Formula & Space group & System & Theory & Remark & Result \\
\hline
oxygen vacancy, low-density amorphous InGaZnO$_{4}$, 4.75 g/cc & - & mean over samples, Fermi level at the conduction band minimum, against ½O2 & DFT-HSE06 & a learned potential made the glass; not checked against measurements & E$_{form}$,min + E$_{mig}$ (long-range), charge +2 4.41 eV \\
ScAl7N8 & Cm & Fe on Al's site, an ordered alloy, on the 2a site with 4 N neighbours at a mean 1.91 Å & r²SCAN with HSE06 band edges & this method missed its lab check & q$_{min}$ (lowest stable charge state) -2 e \\
4H-silicon carbide & - & point defect $\mathrm{Cl_{C}}$, in its lowest form at each charge & DFT-r2SCAN & not checked against measurements & ΔV$_{rel}$ (q = +2, E$_{F}$ = E$_{V}$) 11.5 Å³; relaxation volume ΔV$_{rel}$ of the +2 charge state, Fermi energy at the conduction band edge 12.2 Å³; change in formation energy per unit tensile biaxial strain in the (001) plane for charge state +2 with the Fermi level at the valence band maximum -380 meV/%; lowest slope of formation energy vs. tensile strain among defect orientations, uniaxial stress along [100], charge +2, Fermi level at the valence band maximum -159 meV/%; formation energy change per unit tensile strain under [100] uniaxial stress, highest value over orientations, q = +2, E$_{F}$ at the valence band maximum -139 meV/% \\
Ru(0001) with 1 ML of H in fcc sites & - & surface Ru atom (bonded to H and 12 Ru; 2.1 Å below the adsorbate-free surface's top heavy atom; one of 3 alike) beside reacted SiI4 (split into I3Si (on Ru) and I (on Ru)), coverage 0.99 per nm² & RPBE ΔSCF on r²SCAN+rVV10 geometries & its lab check passed, but had no case like this; other products may be lower & Ru 3d5/2 XPS peak position on a Fermi-referenced binding-energy scale calibrated with one measured line 280.06 eV; E$_{B}$(Ru 3d5/2) − E$_{B}$(substrate Ru 3d5/2) 0.06 eV \\
zirconium diboride (ZrB$_{2}$) & P6/mmm, #191 & vacancy-mediated migration of cobalt, on Zr's site, paired with a vacancy of Zr & DFT-r2SCAN & - & Q$_{B}$(Co, TS) from Bader charge analysis 0.33 e; μ(Co) at the transition state 1.84 μB; relaxation volume at the saddle point -2.4 Å³; shortest Co–B separation in the transition-state geometry 2.24 Å; shortest Co–Zr separation in the transition-state geometry 2.61 Å \\
PO(a) → O(a) + P(a) dissociation step on the Al-terminated Al$_{3}$Ti(110) facet & - & - & harmonic transition-state theory on r²SCAN+rVV10//rev-vdW-DF2 & the same calculation in rev-vdW-DF2 missed its lab check on barriers; the saddle is mainly another motion than the bond's breaking & log10 of the forward rate constant in s⁻¹ at 200 °C 11.7; log10 of the forward rate constant in s⁻¹ at 300 °C 11.9; log10 of the forward rate constant in s⁻¹ at 400 °C 12.0; log10 k$_{b}$ (s⁻¹ per site, unit coverages) at 300 °C -3.6 \\
free-standing α-Al$_{2}$O$_{3}$(0001) thin film (corundum, R$\bar{3}$c, 8 cation layers) & - & indexed on a 4.8 × 4.8 × 13.0 Å cell, with 1 HCl taken up on each face per 20 Å² cell & r²SCAN+rVV10 & not checked against measurements & percentage change from bulk in the separation of cation layers 1 and 2 (labelled from the surface inwards, mean of upper and lower faces) -7.6 %; percentage change from bulk in the separation of cation layers 2 and 3 (labelled from the surface inwards, mean of upper and lower faces) 2.4 %; percentage change from bulk in the separation of cation layers 3 and 4 (labelled from the surface inwards, mean of upper and lower faces) -0.1 %; percentage change from bulk in the separation of cation layers 4 and 5 (labelled from the surface inwards, mean of upper and lower faces) -0.1 % \\
SiMe3(NHSiMe3) adsorbed on TiN(111), with a full layer of O in the places of the next N, and H on one O in three & - & coverage 0.62 per nm², intact & rev-vdW-DF2 & not checked against measurements; an idealized termination & adsorption energy (negative if bound) -0.94 eV \\